Calculated properties

BaCu2Rh [R-3m, no. 166]
functional: r2SCAN+SOC
cell volume per atom: 22 Å³/atom